Q: What does derived from HSE06, and from the study of doping limits (r2SCAN, against HSE06's band edges) give for Hg₂O₅Te (No. 33)?
A: The Fermi energy range ΔEF between the two doping limits is 1.29 eV.

Task: estimate the DFT (r2SCAN) result for Y2Pt4AlSi3 (P-4m2).
Answer: shear elastic modulus 38 GPa and Young modulus 106 GPa

Task: estimate the the study of a defect (r2SCAN+rVV10, along one configuration coordinate) result for a substitutional Al impurity at the Ge site in beta-GeS₂.
Answer: defect emission linewidth (FWHM) at T = 300 K 0.36 eV and total Huang-Rhys (HR) factor of the defect centre 9.8

Task: estimate the DFT (r2SCAN) result for Na₂O₄PtZn (No. 13).
Answer: self-trapped hole (STH) binding energy 0.23 eV and self-trapped hole (STH) level above Ev 0.71 eV

Task: estimate the a hydrogen-like model (on r2SCAN's band mass) result for P on O's site in Al2CO (R-3m) (remark: a hydrogen-like estimate).
Answer: acceptor charge transition level referenced to the VBM 0.07 eV and deepest defect energy level (above the VBM or below the CBM, whichever is closer) 0.07 eV

Q: What does DD-RSH-CAM give for calcite-type AlBO₃?
A: The computed bandgap is 10.3 eV.

Task: estimate the r2SCAN+rVV10 result for a neutral Cu-site vacancy in AgCu₄Sc₅ (No. 123) (Cu-rich).
Answer: defect formation enthalpy ΔHf 1.2 eV

Q: What does DFT (r2SCAN) give for Ce11Ni4In9 (Cmmm)?
A: The volume is 26 A^3/atom.

Task: estimate the the study of adsorption in HSE06+D4 (starting from r2SCAN's structures) result for a (100) slab of Hf₆N₈Sc (No. 225).
Answer: HSE06-D4 adsorption energy of CO -1.66 eV

Q: What does r2SCAN+U give for Mg₇Mo₁₆O₃₂Pt (No. 1)?
A: The shear elastic modulus is 43 GPa and the Young modulus is 119 GPa.

Task: estimate the DFT (r2SCAN) result for a (131) slab of Ca₅CdO₆ (No. 12).
Answer: semilocal EA 0.73 eV and semilocal ionization energy 4.59 eV

Task: estimate the r2SCAN+rVV10 result for AsCu₃S₄ (No. 121).
Answer: K0 86 GPa